Calculated properties

Calculations on ordered Cd0.75Hg0.25Te (P-43m) with GGA-PBEsol yield a density of 6.343 g/cm³, a mean distance to the nearest neighbour of 2.813 Å, a lattice constant a of 6.499 Å, a mean distance from Cd to its 4 nearest neighbours of 2.811 Å and a mean distance from Hg to its 4 nearest neighbours of 2.821 Å. With MACE-MPA-0 (machine-learned potential), we obtain for the NaCl-type BiLu (001) surface (9.2 Å thick) a surface energy of 0.5 J/m².